{"formula": "monoclinic Al1 Ga1 In3 Sb5", "sg": "Cm", "case": "+0.5% uniaxial strain along [100]", "xc": "PBE", "atomic volume [A^3/atom]": 34}
{"formula": "hexagonal Hf2 Y1 Zr1", "sg": "P-6m2", "case": "at 0.5 GPa", "xc": "PET-MAD-S 1.6 (machine-learned potential)", "atomic volume [A^3/atom]": 24}
{"formula": "CaCo2Ge2", "sg": "I4/mmm", "xc": "PBEsol", "atomic volume [A^3/atom]": 16}
{"formula": "1T-SnSSe", "case": "-1.5% biaxial strain in the (0001) plane", "xc": "PET-MAD-S 1.6+D3(BJ) (machine-learned potential)", "atomic volume [A^3/atom]": 24}